Computed values

1. lonsdaleite elemental silicon, uniaxial strain ∥ [1-100]: -1.2%: PBEsol mean transverse strain ε_trans 0.243 %
2. LuZn3PAs2 (P-6m2, #187), uniaxial strain ∥ [0001]: +0.5%: PBEsol+U calculated VBM–CBM gap 0.82 eV
3. rutile cobalt difluoride: PBE (remark: not the ground state) ρ_calc 4.486 g/cm3, average nearest-neighbour interatomic distance 2.022 angstrom, lattice parameter a 4.709 angstrom, lattice constant c 3.236 angstrom, mean distance between the cobalt site and the 6 closest atoms 2.061 angstrom [lab value: density = 4.46 g/cm³ (tetragonal), a = 4.7, c = 3.18 Å (rutile)]
4. Fe3CoB4 (Pm, #6), uniaxial strain ∥ [010]: -2.4%: PBEsol N(E) within ~0.2 eV of EF 0.669 states/eV per atom, spin polarization P close to the Fermi level -72.00 %, maximum atom-resolved spin moment 1.235 Bohr magnetons, ΔE vs. the undeformed cell 3.845 meV per atom, σ_uniaxial (tensile > 0) -7.029 GPa
5. 4H-SiC (P63mc): PBE electron effective mass m* 0.36 m_0 [lab value: electron mass = 0.36 m_e (4H, conductivity)]
6. InGaSe2, 2D slab: PBEsol lattice parameter a 3.861 angstrom, lattice constant b 20.13 angstrom, average nearest-neighbour interatomic distance 2.516 angstrom, vertical distance between the top and bottom atoms 5.287 angstrom, shortest Ga nearest-neighbour distance 2.453 angstrom, maximum first-shell bond length around gallium 2.602 angstrom
7. NbP (I41md), -3% biaxial strain in the (001) plane: MACE-MPA-0 (machine-learned potential) ΔE vs. the undeformed cell 38.48 meV per atom, mean in-plane stress (negative in compression) -13.80 GPa
8. In2GaAlO6 (P-6m2, #187), -4.5% equibiaxial strain in (0001), other strain components zero: LDA ΔE vs. the undeformed cell 80.25 meV per atom, mean in-plane stress (negative in compression) -28.92 GPa
9. In5GaN6 (Pmm2, #25): GFN1-xTB (tight binding) Debye temperature ΘD from the average sound velocity 307.3 K
10. purpurite (manganese(III) orthophosphate): PBE+U maximum atom-resolved spin moment 3.900 Bohr magnetons
11. GaS, sheet, +1.5% biaxial strain in its plane: HSE06@PBE electron affinity 3.53 eV
12. Pb2HfSnO6 (P4/mmm, #123): LDA ρ_calc 10.06 g/cm3, average nearest-neighbour interatomic distance 2.183 angstrom, lattice parameter a 4.067 angstrom, lattice constant c 8.055 angstrom, mean distance between the tin site and the 6 closest atoms 2.019 angstrom
13. Zn3SeTe2 (C2221): PBEsol electron effective mass m* 0.09 m_0
14. In2B2N3As (Cm, #8), at 2.5 GPa: PET-MAD-S 1.6 (machine-learned potential) average volume per atom 12.5 Å³/atom
15. Fe3O4 (Fd-3m), at 8 GPa: WC magnetic moment 0.57 μB/atom [lab value: Fe3O4 (inverse spinel, Fd-3m) at ambient pressure: saturation moment per atom = 0.57 μB (0 K, rounded value)]
16. Hf2VRh (P4/mmm, #123), ordering with P4/mmm symmetry, 67% of pairs unlike: PBEsol lattice parameter a 3.242 angstrom, lattice constant c 6.474 angstrom, ρ_calc 12.46 g/cm3, average nearest-neighbour interatomic distance 2.806 angstrom
17. zinc-blende SnGe: SevenNet-l3i5 (machine-learned potential) arithmetic mean of the Voigt and Reuss shear moduli 15.55 GPa, Young's modulus (Voigt–Reuss–Hill average) 42.62 GPa, c11 73.63 GPa, c12 45.30 GPa, c44 16.56 GPa
18. beta-dilithium sulfate (P21/c, #14), uniaxial strain ∥ [010]: -2%: RPBE calculated VBM–CBM gap 5.87 eV
19. BiGa (Fm-3m, #225): PBE (remark: without LO-TO splitting) highest-frequency Γ mode without LO–TO splitting 105 1/cm
20. Nb2CN (P4/mmm): r2SCAN average volume per atom 11.0 Å³/atom
21. Pb3N2P2 (Pm, #6): AM05 (remark: doubtful: it includes the strain energy of another functional's geometry) formation enthalpy 0.67 eV per atom
22. PbSnI6, 2D slab, biaxial in-plane strain ε = +1.2%: HSE06+D3(BJ) calculated minimum vertical band gap 1.799 eV
23. Ti2WAl9 (P4/mmm, #123): EAM (force field) average volume per atom 16.8 Å³/atom
24. Ge3Si3N8 (P-6): PBE calculated minimum vertical band gap 2.908 eV
25. Hf2Ag (Cmmm): SevenNet-l3i5 (machine-learned potential) aggregate shear-wave velocity VS 1.338 km s⁻¹, Debye temperature ΘD from the average sound velocity 164.9 K
26. Hg4ZnS5 (R3m), -0.8% biaxial strain in the (10-10) plane: PBE0+D3(BJ)-ATM calculated minimum vertical band gap 1.255 eV
27. hafnium titanate (HfTiO4) (P-4m2, #115): GW (G0W0@PBE) calculated VBM–CBM gap 3.90 eV [lab value: HfTiO4 (orthorhombic, Pbcn): optical gap = 3.42 eV (film, as deposited, indirect allowed transition, XPS Hf:Ti 0.48:0.52, optical absorption)]
28. Ti2SiGe (C2/m), -1% biaxial strain in the (001) plane: PBEsol (remark: without LO-TO splitting) highest-frequency Γ mode without LO–TO splitting 362 1/cm
29. Na3Li2Cl5 (C2/m, #12): PBE mean distance between the lithium site and the 6 closest atoms 2.668 angstrom
30. TaWMoAs3 (P-6m2, #187): PBEsol formation enthalpy -0.27 eV per atom
31. Ni2Cu5 (R-3m, #166), (0001) biaxial strain, ε = +1.2%: LDA average volume per atom 10.8 Å³/atom
32. LiSi2N3 (Cmc21, #36), applied [100]–[001] shear of +2.25%: LDA total (electronic + ionic) dielectric constant 8.6